Computed values

Crystal & Symmetry & Functional & Remark & Formation energy per atom [eV/atom] \\
\hline
Mo2S3Se & P3m1 & DFT-PBE & doubtful: it includes the strain energy of another functional's geometry & -0.8 \\
Zn2GaAl3O8 & Cm & DFT-PBE & - & -2.3 \\
Li7Ag2N3 & R-3m & DFT-PBE & - & -0.3 \\
LiMg6InO8 & P4/mmm & DFT-PBE & - & -2.4 \\
Al3Sn & I4/mmm & DFT-r2SCAN & doubtful: it includes the strain energy of another functional's geometry & 0.2 \\
InSb3S6 & R3m & DFT-r2SCAN & doubtful: it includes the strain energy of another functional's geometry & -0.4 \\
Cu3Cl2Br & I4/mmm & PET-OMAD-S (machine-learned potential) & - & -0.2 \\
InGaO3 & P63/mmc & DFT-PBE & - & -1.7 \\
HgCd3S2Te2 & P3m1 & DFT-PBEsol & - & -0.4 \\
Bi2PbSnO6 & Pmm2 & SCAN & - & -1.2 \\
AlB7N8 & Pmm2 & r2SCAN+D4 & doubtful: it includes the strain energy of another functional's geometry & -1.2 \\
Nb4AsP3 & P1 & PET-MAD-S 1.6 (machine-learned potential) & - & -1.0 \\
Ta3Nb3Ge2 & R32 & DFT-PBE & doubtful: it includes the strain energy of another functional's geometry & -0.2 \\
bulk Janus 3R-MoSSe & - & DFT-PBE & doubtful: it includes the strain energy of another functional's geometry & -0.8 \\
NaLiZrMoO6 & R3 & DFT-PBE & doubtful: it includes the strain energy of another functional's geometry & -2.4 \\
BiInSe2Te & R3m & r2SCAN+D3(BJ) & doubtful: it includes the strain energy of another functional's geometry & -0.4 \\